When RuRhCo2Al4 (space group I4/mmm) (+0.75% biaxial strain in the (001) plane) is calculated with DFT (r2SCAN), the mean atomic volume is 12.4 Å³ per atom.
We ran SCAN+rVV10 on Ca2Fe2N3 (space group C2/m) and found that its D(E) averaged from about 0.2 eV below to about 0.2 eV above EF is 0.667 states/eV per atom.